Simulation summary

crystal  symmetry  case  functional  r.m.s. atomic displacement √⟨u²⟩ relative to the lattice sites [Å]  largest principal strain against the perfect crystal at equal volume, in any cell, uncertain by up to 2 points [%]
AlNi  Pm-3m, no. 221  Pd randomly substituted for Ni, concentration 12% on the nickel sublattice, 6.1 per 100 sites overall  PBEsol  0.05  0.2
Rh  Fm-3m  randomly placed Ar atoms on Rh sites, 2.9 per 100 lattice sites  PBEsol  0.06  0.1